r2SCAN+rVV10 run on Ta4ReS10 (tantalum rhenium sulfide) (Cm) finished: electronic density of states near the Fermi level (within about 0.4 eV) = 0.382 states/eV per atom
rVV10 run on C6H5ClN2 (P-1) (remark: doubtful) finished: m_h* (harmonic average over directions) = 3.768 m_e
vdW-DF3-opt2 run on KPb2F5 (potassium lead fluoride) (I4/mmm) finished: mean atomic volume = 17.7 Å³ per atom
GGA-PBEsol run on V-Ni compound V7Ni (Im-3m) finished: mean atomic volume = 12.5 Å³ per atom